Calculated properties

crystal	system	theory	remark	quadrupole coupling C_Q of ¹¹⁵In [MHz]
InGaZnO4 in a low-density amorphous state at 4.75 g/cm³	In atom (bonded to 5 O at 2.05 to 2.29 Å), sample 4, generated by quenching, no defect introduced	r2SCAN with semicore states	such values missed their lab check, which had only other elements; a learned potential made the glass	384